Zr6Hg2O in Fm-3m, (110) surface; DFT (r2SCAN); surface formation energy 1.7 J m-2
Be2RuNi2Zr (110) surface in Cmmm, NSP calculation; DFT (r2SCAN); surface formation energy 2.5 J m-2
GaTa2ZrC2 (10-11) surface in P63/mmc; DFT (r2SCAN); surface formation energy 2.3 J m-2
Zr3P (023) surface in Cmcm; DFT (r2SCAN); surface formation energy 1.8 J m-2